Computed values

| Crystal | Space group | System | Method | Remark | Principal component of A(¹⁷O) with the smallest absolute value [MHz] | ¹⁷O principal hyperfine coupling constant (middle by magnitude) [MHz] | Principal component of A(¹⁷O) with the largest absolute value [MHz] | Core contribution to the ¹⁷O Fermi contact term [MHz] |
|---|---|---|---|---|---|---|---|---|
| wurtzite aluminum nitride | P6₃mc | Ge_{Al}–O_{N} center, charge -1, spin 1/2, about C1 symmetry, nucleus: O with 3 Al at 1.77 to 1.84 Å, part of the defect, 2.59 Å from the atom with the most spin | DFT-HSE06 | this charge is never the stable one | -3.63 | 6.97 | 7.72 | 2.37 |
| tetragonal SrTiO3 | I4/mcm | Al on Ti's site next to a vacancy of O, charge +2, spin 1/2, on the O site with 4 Sr and 2 Ti at a mean 2.49 Å, about C1 symmetry, nucleus: O with 2 Ti at 1.93 to 2.00 Å and 3 Sr at 2.60 to 2.81 Å, 2.89 Å from the atom with the most spin, mean of 2 alike | DFT-HSE06 | some of the distortion may be the host's own | -0.80 | -0.81 | -12.6 | 3.31 |
| rutile germania | P4₂/mnm | N_{O}–V_{O} center, charge 0, spin 1/2, about C2v symmetry, nucleus: O with 3 Ge at 1.88 to 1.92 Å, 3.52 Å from the atom with the most spin, mean of 2 alike | DFT-HSE06 | this charge is never the stable one | -26.7 | -26.8 | -34.8 | 1.57 |
| alpha-quartz silica | P3₂21 | Zr_{Si}–Cuᵢ center, charge +2, spin 1/2, about C1 symmetry, nucleus: O with 1 Si at 1.65 Å, 1 Zr at 2.03 Å and 1 Cu at 2.05 Å, 2.05 Å from the atom with the most spin | DFT-HSE06 | - | -25.8 | -25.9 | -59.5 | 8.38 |
| hafnon (hafnium silicate) | - | F_{O}–Y_{Hf} center, charge -1, spin 1/2, about Cs symmetry, nucleus: O with 1 Si at 1.64 Å and 2 Hf at 2.12 to 2.18 Å, 2.88 Å from the atom with the most spin | DFT-HSE06 | this charge is never the stable one | -58.1 | -58.2 | -80.8 | 4.84 |
| monoclinic HfO2 | P21/c | Lu on Hf's site next to Ti on Hf's site, charge +2, spin 3/2, about C1 symmetry, nucleus: O with 1 Ti at 1.83 Å, 1 Lu at 2.27 Å and 1 Hf at 2.32 Å, 2.55 Å from the atom with the most spin | DFT-HSE06 | - | -0.44 | -14.9 | -19.2 | 9.44 |
| rutile (titanium dioxide) | - | Pt_{Ti} defect, charge +1, spin 1/2, about C1 symmetry, nucleus: O with 1 Pt at 1.90 Å and 2 Ti at 2.12 to 2.15 Å, with the most spin | DFT-HSE06 | - | 40.0 | 42.7 | -211 | 73.7 |
| monoclinic ZrO2 | P21/c | C on O's site next to Y on Zr's site, charge 0, spin 1/2, on the O site with 3 Zr at a mean 2.09 Å, about C1 symmetry, nucleus: O with 1 C at 1.44 Å and 3 Zr at 2.24 to 2.26 Å, 1.44 Å from the atom with the most spin | DFT-HSE06 | - | 1.79 | 3.61 | -33.7 | 8.80 |
| HfZrO4 | Pc | Ta on Hf's site next to interstitial H, polar orthorhombic phase, Hf and Zr in alternate (001) planes, charge -1, spin 1/2, about C1 symmetry, nucleus: O with 1 Hf at 2.09 Å, 1 H at 2.10 Å, 2 Zr at 2.10 to 2.43 Å and 1 Ta at 2.20 Å, 2.2 Å from the atom with the most spin | DFT-HSE06 | - | 3.18 | 5.70 | -7.96 | 1.50 |
| rock-salt magnesium oxide | - | Na_{Mg}–V_{Mg} center, charge +1, spin 2, about C2v symmetry, nucleus: O with 6 Mg at 2.06 to 2.14 Å, 5.83 Å from the atom with the most spin, mean of 2 alike | DFT-HSE06 | - | 0.97 | 1.01 | -3.53 | 1.21 |
| corundum (aluminum oxide) | - | C_{Al}–Ge_{Al} center, charge +1, spin 1/2, about C3 symmetry, nucleus: O with 1 C at 1.39 Å and 3 Al at 1.97 to 2.16 Å, 1.39 Å from the atom with the most spin, mean of 3 alike | DFT-HSE06 | - | 0.23 | -2.68 | -42.4 | 8.21 |
| beta-gallium(III) oxide | - | F_{O}–Fe_{Ga} center, charge +1, spin 5/2, on the O site with 3 Ga at a mean 1.91 Å and the Ga site with 6 O at a mean 2.00 Å, about C1 symmetry, nucleus: O with 2 Ga at 1.84 to 1.85 Å and 1 Fe at 1.93 Å, 1.93 Å from the atom with the most spin | DFT-HSE06 | - | -11.7 | -15.3 | -18.5 | 3.16 |